DFT results

(101) surface of α-cristobalite SiO2 with 4.9 Q³ silanols/nm², band of the antisymmetric Si-O stretch of O bonded to two Si (one mode per cell) at the reacting site before the step O-SiMe3* + AlMe3 → O-AlMe2* + SiMe4 (earlier: SiMe3(NMe2) binds at O-H and loses NMe2 as HNMe2), 1.6 nm² cell by r2SCAN+rVV10 (remark: such values missed their lab check in r2SCAN+rVV10) -> wave number (harmonic) 1085 cm^-1, ω_harm (D in place of H) 1085 cm^-1
4H-silicon carbide, complex formed by a vacancy on the Si sublattice and Ti on the Si site, in its lowest form at each charge by DFT-r2SCAN (remark: not checked against measurements) -> defect relaxation volume in charge state -3 at E_F = E_VBM 8.4 Å3, relaxation volume (charge state -3, electron reservoir at the CBM) 7.3 Å3, gradient of formation energy against tensile biaxial strain, (001) plane, charge -3, p-type limit (E_F at VBM) -218 meV/%, rate of change of the formation energy with uniaxial-stress tensile strain along [100], q = -3, Fermi energy at the valence band edge, lowest value over orientations -110 meV/%, maximum strain derivative of the defect formation energy over orientations, uniaxial tension along [100], charge state -3, Fermi level at the VBM -72 meV/%
InAl3As4 (space group P-43m), Co on Al's site, an ordered alloy by DFT-HSE06 (remark: less sure for a partly filled d or f shell; a charge may not be stable; this method missed its lab check) -> E(+/0) - E_VBM 0.01 eV, E_CBM - E(+/0) 2.14 eV
second intermediate in the aqueous oxidation of the Ge-Ge bond of Ge(OH)2F-GeH3 (a cluster model of germanium) by peracetic acid, 3 further explicit waters, etchant at 1 mol/L, multistep oxidation; at this point: adduct by B3LYP-D4/C-PCM -> Ge–Ge distance to the leaving group 2.453 angstrom
amorphous Ga-Zn mixed oxide with a molar Ga-to-Zn ratio of 5:1, O atom (bonded to 3 Ga at 1.81 to 2.14 Å), defect-free, quenched sample 7 by r2SCAN with semicore states (remark: such values missed their lab check; a learned potential made the glass) -> ¹⁷O C_Q 3.54 MHz
otherwise hydrogen-terminated Ge(001) 2x1 surface, reaction Si2Cl6(g) → Si2Cl5* + Cl* (dissociative adsorption) at the two atoms of one dimer (bare Ge and bare Ge), 2.56 nm² cell by r2SCAN+rVV10 (remark: not checked against measurements) -> adsorption energy before reaction, E(adsorbed) − E(separated) -0.52 eV, E(product) − E(separated reactants) -1.92 eV
amorphous In-Ga-Zn-O (In:Ga:Zn = 1:4:1), O atom (bonded to 3 In and 1 Ga; 3.62 Å from the defect) at an O vacancy (charge 0; the missing O was bonded to 1 In, 2 Ga and 1 Zn; nearest metals Ga at 1.5 Å, Zn at 1.8 Å, In at 2.3 Å, Ga at 2.8 Å and Zn at 3.1 Å) by LAK on r2SCAN geometries (remark: such values missed their lab check; a learned potential made the glass) -> ¹⁷O C_Q 3.16 MHz
HfO2 (space group Pca21), Ta on Hf's site, charge -1, spin 1, about C1 symmetry, nucleus: Hf with 7 O at 2.05 to 2.26 Å, 3.51 Å from the atom with the most spin by DFT-HSE06 (remark: the electron may be partly the host's own) -> spin density integrated over the atom's Voronoi cell 0.007 electrons, atomic d spin population ρ_d (PAW sphere) 0.005 electrons
hafnon (hafnium orthosilicate), complex formed by a vacancy on the Si sublattice and P on the Si site, charge 0, spin 1/2, about C1 symmetry, nucleus: P with 4 O at 1.54 to 1.55 Å, part of the defect, 4.4 Å from the atom with the most spin by DFT-HSE06 -> spin density integrated over the atom's Voronoi cell 0.000 electrons
an extra Ag atom in amorphous Ta2O5, charge +1, mean over cells' lowest sites by DFT-r2SCAN (remark: this method missed its lab check; a learned potential made the glass) -> first-neighbour distance of the Ag atom 2.33 angstrom
an extra Au atom in amorphous InGaZnO4, Fermi level at mid-gap by HSE06 on r2SCAN geometries (remark: not checked against measurements; a learned potential made the glass) -> ground-state charge state 1 e
freestanding ZrO2 membrane with (101) faces and 8 cation layers, derived from the polar oIII polymorph (Pca2_1), polar axis c, with 1 × (3 O replaced by 2 N) on each face per 37 Å² cell, faces named by its polarization as cut by PBEsol on r2SCAN+rVV10 geometries (remark: not checked against measurements; the film left that phase as it relaxed, and what it became depends on the search) -> vacuum level offset ΔE_vac (positive polar face minus negative polar face) 0.01 eV
m-Hf0.5Zr0.5O2 (011) slab in vacuum (P21/c, 8 cation layers), Hf and Zr in alternate planes, with 3 NH3 taken up on each face per 38 Å² cell by r2SCAN+rVV10 (remark: not checked against measurements; sensitive to the arrangement of H) -> mean nearest-neighbor cation–anion distance in cation layer 1 from the face with higher E_vac 2.152 angstrom, mean nearest-neighbor cation–anion distance in cation layer 2 from the face with higher E_vac 2.142 angstrom, mean nearest-neighbor cation–anion distance in cation layer 3 from the face with higher E_vac 2.132 angstrom, mean nearest-neighbor cation–anion distance in cation layer 4 from the face with higher E_vac 2.133 angstrom, mean nearest-neighbor cation–anion distance in cation layer 5 from the face with higher E_vac 2.133 angstrom, mean nearest-neighbor cation–anion distance in cation layer 6 from the face with higher E_vac 2.131 angstrom
Si2N2O/Si(001), Si dangling bond (backed by three Si, a centre of the Pb family) with N in place of the Si near the interface, 0.9 Å into the Si from interface 1 by HISS (remark: one site in one model; one charge is only metastable; the same calculation in HSE06 missed its lab check) -> (-1/-2) charge transition level above the Si VBM 1.53 eV
O vacancy with added H and F near the interface of HfO2/SiO2 on Si0.75Ge0.25(001) strained to Si, 0.1 Å into the amorphous SiO2 from interface 1, the upper (001) face of Si0.75Ge0.25 against SiO2 by HISS (remark: one site in one model; not checked against measurements) -> E_b relative to isolated H and F atoms (positive if bound), charge state q = 0 before and after binding 7.31 eV, binding energy (positive if bound) relative to a free H atom and a free F atom (Fermi level at the VBM of Si0.75Ge0.25) 7.31 eV, binding energy (positive if bound) relative to a free H atom and a free F atom (Fermi level at mid-gap of Si0.75Ge0.25) 7.31 eV, binding energy (positive if bound) relative to a free H atom and a free F atom (Fermi level at the CBM of Si0.75Ge0.25) 7.31 eV
gas-phase conversion of B(CH3)2(OCH3) to B(CH3)(OCH3)2 via protonolysis by CH3OH with release of CH4 by ωB97X-D3(BJ) -> length of the newly formed B–O bond in the first product 1.37 angstrom, Mayer bond order between the newly bonded B and O atoms in the first product 1.34, B Hirshfeld charge (first product) 0.26 e, H-C distance (new bond, second product) 1.10 angstrom, second-product Mayer bond order for the newly created H–C bond 1.00